[r2SCAN-D4/SMD//B3LYP-D4 with 12 explicit outer waters] substitution step from [Pt(OH)₄(H₂O)₂] + C₅H₈O₂ to [Pt(C₅H₇O₂)(OH)₃(H₂O)₂] + H₂O in water, ligand, in any protonation state: acetylacetonate (remark: not checked against measurements, and ωB97M-V/SMD's mean absolute error on binding constants is 2.5 log units): logarithm of the equilibrium constant (log_10 K) at 25 °C = 7.5
[HSE06//r2SCAN+rVV10] Ta adatom on bare MgO(100) (remark: the same calculation in r2SCAN+rVV10 missed its lab check on barriers; functionals disagree on its spin): lowest-barrier direction's hop activation energy = 0.672 eV
[r2SCAN+rVV10] BPSG with an atomic ratio B:P:Si = 3:2:14 (modeled as Si₂₈B₆P₄O₇₅), reaction P-O + CH3OH → P-OCH3 + H-O of one molecule with one P-O bond, at one 1.57 Å bond picked for a low product, with the attacked P bonded to 4 O, and the leaving O to 1 P and 1 Si at an angle of 151° to the bond (remark: the glass is a bond-switching model; the highest of 2 saddles; the H passes by way of another atom; a higher saddle may lie on the way): ZPE correction to the barrier measured from the separated reactants (free gas and empty glass) = -0.01 eV
[optB88-vdW//rev-vdW-DF2] SiH₃N(CH₃)₂* → N(CH₃)₂* + SiH₃* on Si-terminated NbSi₂(101̄2) with 13.7 preadsorbed Si atoms/nm², 1.53 nm² cell (remark: not checked against measurements; the surface itself rearranges; the layer rearranges into a higher form than its reference, and a lower one may exist; the layer has a lower arrangement that the search missed): reaction energy at infinite separation of the adsorbed species = -0.59 eV
[HSE06] wurtzite ZnO [P63mc], Ag on Zn's site next to a vacancy of Zn, charge 0, spin 1/2, about Cs symmetry, nucleus: Zn with 4 O at 1.97 to 1.98 Å, 2.99 Å from the atom with the most spin (remark: the isotropic part lacks core polarization): a_iso(⁶⁷Zn) = -3.90 MHz, ⁶⁷Zn dipolar hyperfine coupling T (A∥ = a_iso + 2T) = 0.09 MHz
[r²SCAN] indium zinc oxide (amorphous, 1 In per 3 Zn), Zn atom (bonded to 4 O; 3.75 Å from the defect) at an O vacancy (charge +2; the missing O was bonded to 4 Zn; nearest metals Zn at 1.5 Å, Zn at 1.9 Å, Zn at 2.8 Å, Zn at 2.9 Å and Zn at 3.0 Å) (remark: not checked against measurements; a learned potential made the glass; includes a lasting rearrangement of the glass; without the cell's charged background, about 0.2 eV higher per unit of positive charge; with the core hole its sign may differ): Zn 1s XPS binding energy shift (initial-state approximation) referenced to the mean of all Zn sites in the defect-free film = -0.20 eV, initial-state ΔBE(Zn 1s) vs. the same atom without the defect = 0.21 eV
[LAK on r2SCAN geometries] α-Ga2O3 (R-3c) with F on 4.17% of the O sites (2.6×10²¹ cm⁻³), periodic array of neutral dopants, at the undoped r2SCAN lattice, no spin-orbit coupling (remark: not checked against measurements): ratio of doped to pristine band group velocity at the Fermi level, with supercell folding corrected for = 1, Bloch spectral weight of the unfolded band at the Fermi level E_F = 97 %, F-projected weight of the band at E_F = 1.5 %, host band weight on the substitution site before doping (at the Fermi surface) = 2.0 %
[r2SCAN+rVV10] hydroxylated α-cristobalite SiO₂(101) (single silanols, 4.9 OH/nm²), band of the bend of OH bonded to Si (mixed with the Si-O stretch of OH bonded to Si; motion of the slab's own bonds; the 3rd highest in wavenumber of 3 such; one mode per cell) at the reacting site after the step Ta-O-H* + HfCl4 → Ta-O-HfCl3* + HCl (earlier: TaCl5 binds at O-H and loses Cl as HCl, then H2O replaces the grafted group's Cl with OH, releasing HCl (four times)), 1.6 nm² cell (remark: not checked against measurements; the product may have lower forms): IR band intensity per simulation cell (electric field along the surface normal) = 52 km/mol